Crystal & Symmetry & System & Theory & Remark & Result \\
\hline
H-H bond scission in adsorbed H$_{2}$ to give 2 H* on Mo(110) precovered by 7.1 F nm⁻² & - & A = 1.12 nm² & r²SCAN+rVV10//rev-vdW-DF2 & the same calculation in rev-vdW-DF2 missed its lab check on clean surfaces' barriers; the saddle has no imaginary mode on a rigid slab; the saddle is mainly another motion than the bond's breaking & reverse activation energy relative to the separately adsorbed products 0.94 eV; transition-state level on the energy profile, with the gas-phase reactant as zero -0.19 eV; TS energy shift, covered minus clean surface, gas-referenced 0.26 eV \\
*CH$_{3}$CHCH$_{2}$ → *CH$_{3}$CHCH + *H over W(110) & - & - & harmonic transition-state theory on r²SCAN+rVV10//rev-vdW-DF2 & the same calculation in rev-vdW-DF2 missed its lab check on barriers & log10 of the rate constant of the forward reaction in s⁻¹ at 200 °C 11.2; log10 of the rate constant of the forward reaction in s⁻¹ at 300 °C 11.6; log10 of the rate constant of the forward reaction in s⁻¹ at 400 °C 11.8; base-10 logarithm of the per-site reverse rate constant in s⁻¹ at 300 °C and unit coverages 3.7; log₁₀ of the surface reaction probability per collision from the gas phase at 300 °C 0.0 \\
the reaction H2* → 2 H* on Ru(0001) precovered with 1.9 dmpd per nm² & - & 1.59 nm² cell, dmpd: 2,4-dimethylpentadienyl & r²SCAN+rVV10//rev-vdW-DF2 & the same calculation in rev-vdW-DF2 missed its lab check on clean surfaces' barriers; the clean surface's cell may differ in width & TS energy shift, covered minus clean surface, gas-referenced 0.34 eV \\
4H-silicon carbide & - & chlorine–vacancy complex (ClC–VSi), 4H polytype, charge +2, spin 3/2, on the hexagonal site of Si and the quasi-cubic site of C, about Cs symmetry, nucleus: Si with 4 C at 1.84 to 1.89 Å, 1.84 Å from the atom with the most spin, mean of 4 alike & DD-PBE0 on HSE06 geometries & a state with opposed spins is lower; the ground state is unsure & Voronoi spin population of the atom 0.011 electrons \\
single In atom on free-standing graphene with an N-doped divacancy (4 rim C atoms replaced by N) & - & - & HSE06+rVV10 on r²SCAN+rVV10 geometries & not checked against measurements; leaving the opening costs more & barrier to cross the sheet from its landing position 1.01 eV \\
dissociation of an isolated CoH(CO)$_{3}$ molecule into Co(CO)$_{3}$ and H⁻ upon capture of a free electron & - & - & r²SCAN-D4//ωB97X-D3(BJ) & not checked against measurements; the double hybrid and the other functionals disagree & thermochemical threshold at 0 K 1.69 eV \\
hydroxylated α-Al2O3(0001), with 15.3 bridging OH per nm² & - & band of the O-H stretch of hydrogen-bonded OH bonded to two Al (one mode per cell) at the reacting site before the step O-H* + SiMe3Cl → O-SiMe3* + HCl, 1.4 nm² cell & PBEsol & not checked against measurements & infrared band strength per cell for out-of-plane polarisation 0.2 km/mol \\
palladium silicide & P$\bar{6}$2m, hexagonal & Si-rich by 0.2 at.% & RPBE + transition-state theory with r²SCAN vibrations & the same calculation in r2SCAN missed its lab check on diffusion in compounds; the crystal distorts easily, so it may depend on the cell; a lower path may exist & diffusion activation energy Q of Pd in the c direction at 300 °C (net atomic transport, not tracer) 1.30 eV \\
non-crystalline Ga-Zn oxide of metal composition Ga:Zn = 1:5 & - & Zn atom (neighbours O at 1.93, 1.93 and 1.99 Å; nearest metal Zn at 2.53 Å; 2.21 Å from the defect) at an O vacancy (charge +1; the missing O was bonded to 5 Zn; nearest metals Zn at 2.2 Å, Zn at 2.2 Å, Zn at 2.3 Å, Zn at 2.4 Å and Zn at 2.7 Å) & HSE06 on r²SCAN geometries & not checked against measurements; a learned potential made the glass; it may ionize in a larger cell; the isotropic part lacks core polarization; this form is never the stable one in HSE06 & Fermi contact term a$_{iso}$ for ⁶⁷Zn 144 MHz; smallest-magnitude principal value of the ⁶⁷Zn hyperfine tensor 133 MHz; intermediate-magnitude principal value of the ⁶⁷Zn hyperfine tensor 137 MHz; largest-magnitude principal value of the ⁶⁷Zn hyperfine tensor 162 MHz \\
IGZO & P2/m, monoclinic & manganese substituting for gallium (MnGa), Ga and Zn ordered in rows, charge 0, spin 2, about Cs symmetry, nucleus: In with 6 O at 2.14 to 2.25 Å, 3.63 Å from the atom with the most spin, mean of 2 alike & HSE06 & the isotropic part lacks core polarization & Fermi contact hyperfine parameter a of ¹¹⁵In 9.49 MHz; anisotropic ¹¹⁵In hyperfine interaction constant b (A∥ = a + 2b) 0.73 MHz \\
B3-type AlN with B at 20.8% cation-site occupancy & - & stress-free, Al$_{38}$B$_{10}$N$_{48}$ SQS supercell, one configuration & r²SCAN+rVV10 & not checked against measurements & a lattice parameter 4.220 Å \\
HZO & P$\bar{1}$, triclinic & interstitial fluorine (F$_{\mathrm{i}}$), ordered alloy & HSE06 & a lower state may be missing; this method missed its lab check & minimum stable charge q$_{min}$ -1 e \\
gas-phase reaction SiH3(NHtBu) → SiH2 + tBuNH2 & - & - & ωB97M(2)//PBE0-D3(BJ) & not checked against measurements & ΔH$_{rxn}$ at 298 K 272.2 kJ/mol \\
elementary step *COOH → *CO$_{2}$ + *H over Sc/Si-terminated ScSi(010) (lattice parameters ordered c < a < b) & - & - & RPBE//rev-vdW-DF2 & the program warned about an electronic state & reaction barrier measured from the adsorbed reactant 1.05 eV \\
CuZn & Pm-3m & slip by 1/2[1-11] on (110) & LDA on r²SCAN geometries & not checked against measurements & unstable stacking energy, atoms relaxed only perpendicular to the fault plane 445 mJ/m²; generalized stacking fault energy (GSFE) at the end of the slip path, relaxed only normal to the fault plane 108 mJ/m² \\
gas-phase dissociation InMe2(GeH3)⁺ → InMe(GeH3) + CH3⁺ & - & - & ωB97M-V//ωB97X-D3(BJ) & not checked against measurements & energy change on dissociation at 0 K 4.54 eV \\
diamond cubic Si & Fd-3m & In on Si's site, charge 0, spin 1/2, about Cs symmetry, nucleus: Si with 3 Si at 2.33 Å and 1 In at 2.60 Å, with the most spin & HSE06 & the cell is far too small for this state; the isotropic part lacks core polarization & ²⁹Si isotropic hyperfine coupling constant -25.1 MHz; axial component b of the ²⁹Si hyperfine tensor (A∥ = a + 2b) -21.1 MHz \\
polar o-ZrO$_{2}$ with 3.12% of the cations replaced by Sr and 1.56% of the O sites left vacant as compensation & - & uniform cation-plane-crossing switching path through Pbcm (oxygen crosses), (001) film, ε$_{biax}$ = -3%, one quasirandom Zr$_{31}$SrO$_{63}$ cell & r²SCAN+rVV10 & this method missed its lab check; real films switch at far lower fields & intrinsic coercive field from the maximum slope of the switching path, forward 14.7 MV/cm; intrinsic E$_{c}$ from the steepest slope of the path (backward) 17.5 MV/cm \\
SiOC(CH$_{3}$)(CHC(CH$_{3}$)(O)) on NiSi(111) terminated by both Ni and Si & - & - & r²SCAN+rVV10//rev-vdW-DF2 & the same calculation in rev-vdW-DF2 missed its lab check; the surface itself rearranges & energy of formation from CH$_{4}$(g), H$_{2}$O(g), SiH$_{4}$(g) and H$_{2}$(g) 3.39 eV \\
gas-phase bond fission of ZrCl$_{2}$(NH$_{2}$)$_{2}$ yielding ZrCl(NH$_{2}$)$_{2}$ + Cl & - & - & CCSD(T)//ωB97X-D3(BJ) & not checked against measurements & BDE at 0 K 5.08 eV \\
interstitial H near the interface of pseudomorphic Al0.25Ga0.75N on GaN(0001) & - & 2.5 Å into the Al0.25Ga0.75N from interface 1, the Ga face, (0001), of GaN against Al0.25Ga0.75N, bonded to 1 Ga + 1 N at charge +1, bonded to 1 Al + 2 Ga at charge -1, Fermi level at the VBM of GaN, against H2 molecules & HISS & one site in one model; not checked against measurements & defect formation energy E$_{f}$ for q = 0 3.11 eV; defect formation energy E$_{f}$ for q = -1 5.46 eV \\
the gas-phase dissociative electron attachment e⁻ + HfCl3(NHtBu) → HfCl2(NHtBu)⁻ + Cl & - & - & B2GP-PLYP-D3(BJ)//ωB97X-D3(BJ) & not checked against measurements & thermochemical threshold at 0 K 4.46 eV \\
ring opening of SiF$_{2}$O(SiH$_{2}$O)$_{2}$ (a cluster model for strained SiO$_{2}$) by H$_{3}$PO$_{4}$ in water at the Si–O bond of SiF$_{2}$-O & - & 3 extra explicit H2O, [etchant] = 1 M, associative pathway & ωB97M-V/SMD//B3LYP-D4 & this method missed its lab check & electronic energy of the exit-channel complex relative to the separated-reactant asymptote -40.9 kJ/mol \\
otherwise adsorbate-free GaN(11$\bar{2}$0) surface & - & reaction H* + H* → H2(g) (recombinative desorption) at two bonded surface atoms (Ga-H and N-H), surface supercell of 1.14 nm² & rev-vdW-DF2//r²SCAN+rVV10 & r2SCAN+rVV10 missed its lab check on barriers & energy barrier 2.04 eV; barrier for the back reaction of the adsorbed products 1.05 eV \\
gaseous TaMeCl3⁺ & - & singlet, cation of: trichloro(methyl)tantalum & ωB97X-D3(BJ) & - & E$_{ZPE}$ 1.067 eV; lowest harmonic frequency 110 cm-1; highest normal-mode frequency (harmonic) 3119 cm-1 \\
3C polytype of SiC (F-43m) with indium substituting for 3.12% of the carbon at a dopant density of 1.5×10²¹ cm⁻³ & - & neutral dopants on a regular lattice, r2SCAN cell of the dopant-free crystal & r2SCAN & not checked against measurements & mean linear strain ε$_{lin}$ if the fixed-cell constraint were released 1.133 %; linear lattice strain per unit dopant concentration 7.49 Å^3; theoretical ΔE$_{g}$ from dopant-induced strain only 0.022 eV \\
gaseous Al(CH3CH(CH2)CH3)2(acac) & - & 10 Pa in 100 Pa of N2, acac: acetylacetonate & unimolecular rate theory on ωB97M(2)//PBE0-D3(BJ) & the same calculation in ωB97M-V missed its lab check on main-group rates & lg(k/s⁻¹) at 100 °C, total for one-step unimolecular decomposition -15.7; lg(k/s⁻¹) at 200 °C, total for one-step unimolecular decomposition -9.5; lg(k/s⁻¹) at 300 °C, total for one-step unimolecular decomposition -5.4; lg(k/s⁻¹) at 400 °C, total for one-step unimolecular decomposition -2.5; onset temperature of one-step unimolecular decomposition, criterion k$_{tot}$ = 0.01 s⁻¹ 420 °C \\
Cl/AlN(10$\bar{1}$0) with 2.2 Cl atoms nm⁻² adsorbed on the originally clean surface & - & reaction HCl(g) → Cl(surface) + 1/2 H2(g), cell area 0.93 nm² & HSE06//r²SCAN+rVV10 & not checked against measurements & average reaction energy from zero to this coverage -0.65 eV \\
an isolated pair of neutral Ne and Lu atoms & - & lowest electronic state found, head-on collision, by centre-of-mass energy & scalar-relativistic r²SCAN & not checked against measurements & minimum approach distance at an energy of 1 eV 2.030 Å; minimum approach distance at an energy of 3 eV 1.741 Å; minimum approach distance at an energy of 10 eV 1.466 Å; minimum approach distance at an energy of 30 eV 1.215 Å; minimum approach distance at an energy of 100 eV 0.933 Å; minimum approach distance at an energy of 300 eV 0.710 Å \\
SiH$_{2}$I$_{2}$ on clean Cu(111) & - & molecularly adsorbed at 1.14 per nm² & rev-vdW-DF2 & the same calculation in r2SCAN+rVV10 missed its lab check; partly dissociated, with a bond stretched by over 18%; at best metastable, as a reacted form is lower in r2SCAN+rVV10 & ΔE$_{ads}$ (negative means binding) -2.11 eV \\
the gas-phase reaction AlMe2(iPr) → AlMe2 + iPr & - & - & a collision-limit estimate on ωB97M-V//PBE0-D3(BJ) & not checked against measurements & upper bound on log10(k∞/s⁻¹) at 200 °C -15.3; upper bound on log10(k∞/s⁻¹) at 300 °C -9.4; upper bound on log10(k∞/s⁻¹) at 400 °C -5.2 \\
Si–O bond cleavage in the silicon oxynitride cluster model SiF$_{3}$-OSi(NH$_{2}$)$_{3}$ by HF$_{2}$⁻ in aqueous solution & - & 3 extra explicit H2O, [etchant] = 1 M, associative pathway & ωB97M-V/SMD//B3LYP-D4 & this method missed its lab check; no saddle was found, so a constrained structure stands in for it & electronic energy ΔE of transition state 1 (hydrogen transfer and Si–O bond formation) referenced to the free reactants -42.2 kJ/mol \\